{"compound": "RhPTe", "space_group": "P2_13, cubic", "system": "temperature: 600, doping: 21", "method": "r2SCAN with spin-orbit coupling", "inertial (conductivity) effective mass at 10²¹ electrons/cm³ and 600 K [mₑ]": 1.50, "doping-optimized n-type power factor at 600 K for a 10 fs scattering time [μW/(cm K²)]": 64.0, "maximum n-type power factor along the best axis at 600 K (τ = 10 fs) [μW/(cm K²)]": 64.0, "hole conductivity effective mass at p = 10²¹ cm⁻³ and 600 K [mₑ]": 0.51, "power factor S²σ at optimal hole doping at 600 K for a relaxation time of 10 fs [μW/(cm K²)]": 55.6, "best-axis power factor S²σ at optimal hole doping at 600 K for a relaxation time of 10 fs [μW/(cm K²)]": 55.6}